Simulation summary

Crystal; Space group; Case; Functional; Remark; Result
gas-phase dissociative electron attachment e⁻ + RuCpEt(CO) → RuEt(CO) + Cp⁻; -; -; r2SCAN-D4//ωB97X-D3(BJ); not checked against measurements; thermochemical threshold at 0 K 2.29 eV
gaseous BMe(OiPr)⁻; -; singlet, anion of: isopropoxo(methyl)boron; ωB97X-D3(BJ); -; zero-point vibrational energy 3.706 eV
β-N4Si3; P6_3/m, No. 176; carbon interstitial, spin-polarized, total moment 1 μB at charge state -3 and 0 μB at charge state -4, not the lowest-energy structure but a metastable one at charge state -3; DD-r2SCAN; "one charge is never the lowest (negative U); the same atoms are lower as another defect; an unsure charge correction; such values missed their lab check"; emission bandwidth at 0 K for hole capture by a center of charge -4 0.70 eV
fcc Ir(111) with one adsorbed Ta atom per cell; -; 102 Å² surface cell; PBEsol with spin–orbit coupling + Boltzmann transport; the same calculation in r2SCAN missed its lab check; "degree of diffuse electron scattering, 1 - p (0 when purely specular) 0.713; thickness-normalized surface resistivity contribution, Δρ·t per surface, thick film 4.45 μΩ cm nm; diffuse surface scattering cross section per defect 22.4 Å²; defect contribution to resistivity times film thickness, relative to the clean surface and normalized to 1 defect/nm² 1.39 μΩ cm nm"
amorphous In-Ga-Zn oxide (In:Ga:Zn = 2:1:1); -; "In atom (bonded to 6 O; 2.66 Å from the defect) at interstitial H (charge -1; as a hydroxyl; nearest metals Ga at 2.4 Å, In at 2.7 Å, In at 2.7 Å, In at 2.8 Å and In at 2.8 Å)"; r2SCAN; "not checked against measurements; a learned potential made the glass; metals trap two of the electrons, and in HSE06 such forms are almost never as stable as charge +1; without the cell's charged background, about 0.2 eV higher per unit of positive charge; with the core hole its sign may differ"; "initial-state chemical shift of the In 1s binding energy from its mean in the defect-free film -0.39 eV; defect-induced initial-state shift in the In 1s binding energy of the same atom -0.15 eV"
SiMe3Cl adsorbed on bare C54-TiSi2(001); -; coverage 0.64 per nm², intact; r2SCAN+rVV10; "the thin slab distorts; the surface is metastable, as it has a lower form; at best metastable, as a reacted form is lower in r2SCAN+rVV10"; "surface deformation energy 0.05 eV; E(adsorbate in adsorbed geometry) − E(relaxed free adsorbate) 0.08 eV; adsorbate-slab interaction energy, excluding deformation energies -0.97 eV; non-local van der Waals contribution to the adsorption energy -0.39 eV"
As2LaRu2; I4/mmm, No. 139; geometry optimized at the r²SCAN level; PBEsol + Boltzmann transport with a constant mean free path; not checked against measurements; "orbital magnetoresistance with the field perpendicular to the current (three-axis average, field × mean free path = 100 T nm) 0.49 %; orbital magnetoresistance with the field perpendicular to the current (three-axis average, field × mean free path = 1000 T nm) 18 %; relative resistivity change from orbital motion in a longitudinal magnetic field, averaged over three axes at Bℓ = 100 T nm 0.22 %; relative resistivity change from orbital motion in a longitudinal magnetic field, averaged over three axes at Bℓ = 1000 T nm 11 %"
α-quartz O2Si; P3_221, No. 154; oxygen-site vacancy adjacent to a zirconium-for-silicon substitution, +1 charge state, S = 1/2, symmetry close to C1; HSE06; this charge is never the stable one; "total net spin on oxygen atoms 0.26 electrons; total net spin on silicon atoms 0.46 electrons; total net spin on zirconium atoms 0.28 electrons"